amorphous InGaZnO4, O atom (neighbours Ga at 1.92 Å (which has 4 O), Zn at 1.98 Å (5 O), In at 2.23 Å (5 O), In at 2.35 Å (5 O); 2.49 Å from the defect) at interstitial H (charge -1; as H on metal; nearest metals In at 1.9 Å, Ga at 2.0 Å, Zn at 2.6 Å, Ga at 3.1 Å and Zn at 3.4 Å) by r2SCAN ΔSCF (remark: not checked against measurements; a learned potential made the glass; usually not the lowest form at this charge; without the cell's charged background, about 0.2 eV higher per unit of positive charge) → O 1s core-level binding energy shift relative to the O average in the defect-free film -0.45 eV